We ran a mean-field microkinetic model on RPBE//rev-vdW-DF2 (worse than guessing on published processes) on thermal ALD of Rh on Rh(111) from alternating pulses of (η5-C5H5)Rh(CO)2 and N₂O (doses: 10 Pa for 2 s then 100 Pa for 10 s, with 5 s purges) (remark: this model missed its lab check; the model has no sink for the precursor's carbon, so any that stays limits growth; self-limited growth) and found that its net growth per cycle (GPC) of Rh at 400 °C is 3.6 atoms/nm².